MgY2S4 [Cmc21], neutral Mg vacancy, 28-atom cell | PBEsol | average outward relaxation of the first-neighbor shell around the defect: 0.051 Å | maximum host-atom displacement: 0.128 Å
HfIrCuAl [F-43m], (110) surface, 11.0 Å film | LDA (remark: doubtful: it includes the strain energy of another functional's geometry) | γ_surf: 2.0 J/m^2
Mg2Al3B10 [P6/mmm] | PBEsol+D3(BJ) | density of electronic states g(E) within roughly 0.4 eV on either side of the Fermi level: 0.103 states/eV per atom
Cr2Ti3Hf2N7 [R3m] | PBEsol | lattice parameter a: 3.044 Å | c: 50.51 Å
CrRu3 (11-20) [P-6m2], slab thickness = 6.7 Å | r2SCAN | γ_surf: 3.1 J/m^2
BaRu2Ge2 [Fddd], neutral point defect Ru_i, vs. pure elements, 30 atoms/cell | PET-MAD-S 1.6 (machine-learned potential) | E_f: 2.6 eV
MgGeO3, slab model of the (110) surface, thickness of about 8 Å, with substitution of the outermost O by Se | PBEsol | density of electronic states g(E) within roughly 0.2 eV on either side of the Fermi level: 0.096 states/eV per atom
NiAgCu4 [P-3m1], (10-10) surface, 4.5 Å film | r2SCAN | γ_surf: 1.6 J/m^2